Calculated properties

BaF5Ga in P2_12_12_1 by r2SCAN+rVV10 → magnetic moment 0.0 Bohr magnetons per atom
K2NiF4-type Ba2O4Sn by r2SCANh → magnetic moment 0.0 Bohr magnetons per atom
AsInO3 in R3m by r2SCAN → magnetic moment 0.0 Bohr magnetons per atom
Li2O6TeZr in R3 by r2SCAN+rVV10 → magnetic moment 0.0 Bohr magnetons per atom
Sr3Ag in Cmcm by r2SCAN (remark: the magnetic order is undecided) → magnetic moment 0.0 Bohr magnetons per atom
Co2MnPb in Fm-3m by r2SCAN → magnetic moment 1.4 Bohr magnetons per atom
Fe3Pd4 in C2/m by r2SCAN → magnetic moment 1.5 Bohr magnetons per atom
wurtz-stannite Ag2CdGeS4 by HSE06 → magnetic moment 0.0 Bohr magnetons per atom
Hg2CdSe3 in Cc by HSE06 → magnetic moment 0.0 Bohr magnetons per atom
ThOs4B4 in P42/n by r2SCAN → magnetic moment 0.0 Bohr magnetons per atom
AsHgSb in R3m by r2SCAN+rVV10 → magnetic moment 0.0 Bohr magnetons per atom
LaPt2Si2 in P4/nmm by r2SCAN → magnetic moment 0.0 Bohr magnetons per atom